First-principles data

- CuGa4Ir3Sr2 (space group P-4m2), neutral interstitial B, 30-atom supercell, referenced to the pure elements: DFT (PBEsol) energy of formation 0.7 eV
- Nb3V2N5 (space group P-6m2), neutral V vacancy, 40-atom cell, from the pure elements: DFT (PBEsol) energy of formation 4.4 eV
- BaSe3 (space group Pc), neutral Se monovacancy (site 1 of 3), Se-rich limit, 32-atom supercell: PET-OMat-S (machine-learned potential) energy of formation 0.5 eV
- In7Y (space group Fm-3m), neutral interstitial O, Y-rich limit, 32-atom supercell: DFT (PBEsol) energy of formation -2.4 eV
- La3Y2Sn3 (space group P63/mcm), neutral La vacancy, 32-atom cell, from the pure elements: r2SCAN meta-GGA energy of formation 2.7 eV
- Ag4CuIn (space group P4/mmm), neutral Cu monovacancy, 24-atom supercell, referenced to the pure elements: r2SCAN+D3(BJ) energy of formation 0.4 eV
- AuK2Sb (space group Cmcm), neutral K interstitial, 32-atom supercell, referenced to the pure elements: N12 (remark: doubtful: it includes the strain energy of another functional's geometry) energy of formation 1.6 eV
- CuS3SrY (space group Cmcm), neutral Cu monovacancy, 36-atom supercell, referenced to the pure elements: DFT (PBEsol) energy of formation 1.2 eV
- Cu2MoTi5 (space group I4/mmm), neutral Cu monovacancy, 32-atom supercell, referenced to the pure elements: PET-OMat-S (machine-learned potential) energy of formation 1.5 eV
- Co2Ti3W (space group P4/mmm), neutral Co monovacancy, 24-atom supercell, referenced to the pure elements: r2SCAN meta-GGA energy of formation 1.7 eV
- H2S2Sr (space group P-3m1), neutral S monovacancy, 45-atom supercell, referenced to the pure elements: PET-OMat-S+D3(BJ) (machine-learned potential) energy of formation 2.3 eV
- PdAu3 (space group Pmm2), neutral H interstitial, 32-atom cell, Pd-rich: HSE06 hybrid DFT (remark: doubtful: it includes the strain energy of another functional's geometry) energy of formation 0.1 eV